TaWSe2Te2 in P-6m2
functional: optB88-vdW
lowest optical phonon at the zone centre (negative if imaginary): 17.69 cm⁻¹

Ga$_3$LaPd in I4mm
functional: SOGGA
energy of formation: -0.8 eV per atom

Ni2AgCuIn2 in P3m1
functional: r²SCAN
lattice constant a: 4.355 Å
lattice constant c: 5.504 Å
density: 9.523 g/cm³
mean distance to the nearest neighbour: 2.614 Å
shortest distance from Cu to its first shell of neighbours: 2.546 Å
longest distance from Cu to its first shell of neighbours: 3.217 Å

Ru$_3$Ta$_4$ in P6/mmm
functional: PET-OMat-S (machine-learned potential)
shear modulus (Hill average): 70.91 GPa
Young's modulus (Hill average): 192.1 GPa
elastic constant C11: 362.1 GPa
elastic constant C12: 186.9 GPa
elastic constant C13: 113.3 GPa
elastic constant C33: 433.1 GPa

ordered AlP$_{0.5}$Sb$_{0.5}$ in R3m, -4.5% biaxial strain in the (10-10) plane
functional: PET-OMAD-S+D3(BJ) (machine-learned potential)
volume: 23 Å³ per atom

KInC2O6 in R-3, +0.8% biaxial strain in the (0001) plane
functional: r²SCAN
calculated band gap: 4.1 eV

AlFe$_3$Si$_2$ in P4/mmm
functional: DFT-LDA
calculated band gap: 0.0 eV

AgF$_5$ORb$_2$Zr in I4mm
functional: r²SCAN+D3(BJ)-ATM
remark: without LO-TO splitting
top optical phonon: 799 cm⁻¹

Ge4F4IBr3 in Cm
functional: rVV10
mean electron mass: 0.56 electron masses

AgIn$_4$Zn$_3$Zr$_4$ in Imm2
functional: r²SCAN
mean distance from Zn to its 11 nearest neighbours: 3.004 Å

barium hexafluoroplumbate in R-3m, on the lattice of BaSnF6
functional: GGA-PBEsol
lowest optical phonon at the zone centre (negative if imaginary): -75.14 cm⁻¹
mean electronic relative permittivity: 2.766
long-wavelength refractive index (mean over directions): 1.663
birefringence (extraordinary less ordinary index): 0.078

aluminum diboride in P6/mmm
functional: GGA-PBEsol
resistivity from phonons at 300 K (in the basal plane): 3.800 μΩ cm
resistivity from phonons at 300 K (along c): 3.280 μΩ cm
electron-phonon coupling constant λ: 0.425
electrons' mean free path at 300 K: 29.09 nm

Zn2SSe in P-4m2
functional: HSE12
volume: 21 Å³ per atom

Ag$_2$AuIn in R3m, on the lattice of Ag2ZnIn
functional: HSE
density of states within about 0.2 eV of the Fermi level: 0.262 states/eV per atom

Cu$_2$K$_2$S$_4$Th in C2/m, at 4.5 GPa
functional: PET-OMat-S+D3(BJ) (machine-learned potential)
volume: 20 Å³ per atom

Ga2PSb in Pmc21
functional: GGA-PBEsol
energy of formation: -0.2 eV per atom

Ba$_2$GeMg$_3$ in R-3m
functional: r²SCAN
lowest optical phonon at the zone centre (negative if imaginary): 55.10 cm⁻¹

Cu6AuAl in P-6m2
functional: PET-OMAD-S (machine-learned potential)
remark: without LO-TO splitting
top optical phonon: 275 cm⁻¹

GdOSbTa in P4/nmm
functional: HSE
net moment: 1.7 μB per atom

Al$_3$Cu$_4$Ti in P4/mmm
functional: GGA-PBEsol
lowest optical phonon at the zone centre (negative if imaginary): 94.84 cm⁻¹

Mo$_3$Nb$_4$Pt in Pmmm
functional: r²SCAN
lattice constant a: 3.260 Å
lattice constant b: 4.555 Å
lattice constant c: 8.991 Å
density: 10.63 g/cm³
mean distance to the nearest neighbour: 2.749 Å
shortest distance from Pt to its first shell of neighbours: 2.801 Å

Hf$_2$NZn in P6$_3$/mmc, at 4.5 GPa
functional: r²SCAN+SOC
volume: 15 Å³ per atom

As$_4$Ga$_2$In$_5$Sb$_3$ in R3m
functional: HSE
volume: 30 Å³ per atom

InO$_4$W in Cmmm, +2% biaxial strain in the (001) plane
functional: r²SCAN
lowest optical phonon at the zone centre (negative if imaginary): 102.2 cm⁻¹

Rb2TaCl3F in Immm
functional: GGA-PBEsol
volume: 24 Å³ per atom

Al$_4$Ru$_5$W in P4/mmm
functional: LAK
density of states within about 0.2 eV of the Fermi level: 0.676 states/eV per atom

Sc$_3$SeTe$_2$ in P-3m1, -3% uniaxial strain along [0001]
functional: GGA-PBEsol
volume: 23 Å³ per atom

Ga2SSe2 in Cm
functional: r²SCAN
lattice constant a: 12.71 Å
lattice constant b: 3.778 Å
lattice constant c: 5.525 Å
density: 4.548 g/cm³
mean distance to the nearest neighbour: 2.349 Å
β of the conventional cell: 115.0 °

AcO$_6$ScTe in P312, +2% uniaxial strain along [0001]
functional: GGA-PBEsol
lowest optical phonon at the zone centre (negative if imaginary): 96.90 cm⁻¹

BaIrRhSi$_2$ in I-4m2
functional: GGA-PBEsol
elastic constant C33: 68.46 GPa
elastic constant C44: 62.37 GPa
Drude plasma energy (mean over directions): 3.380 eV
Drude plasma energy (in the basal plane): 2.847 eV
resistivity times mean free path, ρλ (mean over directions): 27.05 10⁻¹⁶ Ω m²
resistivity times mean free path, ρλ (in the basal plane): 33.28 10⁻¹⁶ Ω m²

Ag$_2$CaGe$_2$ in I4/mmm
functional: GGA-PBEsol
density of states within about 0.2 eV of the Fermi level: 0.289 states/eV per atom

AgAl$_2$CuSe$_2$Te$_2$ in P1
functional: PET-OMAD-S (machine-learned potential)
volume: 25 Å³ per atom